DFT results

1. Y-doped layered hexagonal GaN (33.3% of cation sites, layers held flat), lattice-matched in plane to wurtzite (0001), biaxially strained by -1%, one SQS supercell (Ga32Y16N48): r2SCAN+rVV10 cell volume divided by the number of cation sites 26.18 Å3, unit-cell c/a ratio 1.589, σ_∥ (mean in-plane stress, tensile positive) -14.2 GPa
2. wurtzite AlN with Ca on 8.33% of the cation sites and Zr on 8.33% of the cation sites, (0001) film at -1% biaxial strain, one quasi-random Al40Ca4Zr4N48 cell: r2SCAN+rVV10 cell volume divided by the number of cation sites 22.20 Å3, unit-cell c/a ratio 1.603, mean u parameter 0.3830, σ_∥ (mean in-plane stress, tensile positive) -3.8 GPa
3. zinc and zirconium co-doped AlN, hexagonal BN-like polymorph with planarity enforced, 16.7% and 16.7% of cation sites respectively, 0 GPa, Al32Zn8Zr8N48 quasirandom supercell, single configuration: r2SCAN+rVV10 cell volume divided by the number of cation sites 21.69 Å3, unit-cell c/a ratio 1.288
4. polar orthorhombic (Pca21) Hf0.5Zr0.5O2 with Ca on 6.25% of the cation sites and compensating vacancies on 3.12% of the O sites, (001) film at +2% biaxial strain, one quasi-random Hf15Zr15Ca2O62 cell: r2SCAN+rVV10 cell volume divided by the number of cation sites 34.78 Å3, mean anion polar displacement (fluorite reference) 0.246 Å, σ_∥ (mean in-plane stress, tensile positive) 7.8 GPa